First-principles data

- N diffusion along the coincidence interface of Ru(0001) with N-terminated TiN(111), 16:13 heterointerface supercell, azimuthal angle 13.9°, misfit strain of 0.3% and 0.3% accommodated in TiN: r2SCAN (remark: this method missed its lab check; an idealized interface; some host atoms leave their sites in the lowest form) E_m of interstitial N along [2-1-10] 1.63 eV, E_m of interstitial N along [01-10] 1.63 eV
- in-plane diffusion of N in the Σ3 (112)/[1-10] symmetric tilt GB of BCC Ta: PBEsol (remark: the same calculation in r2SCAN missed its lab check) E_m of interstitial N along [1-10] 2.06 eV, E_m of interstitial N along [11-1] 2.04 eV
- N impurity diffusion in bulk bcc-W: PBEsol (remark: the same calculation in r2SCAN missed its lab check) N interstitial migration energy barrier 0.76 eV
- N diffusion along the Σ3 (112)[1-10] symmetric tilt grain boundary in fcc Ir: r2SCAN (remark: this method missed its lab check) E_m of interstitial N along [1-10] 0.68 eV, E_m of interstitial N along [11-1] 1.45 eV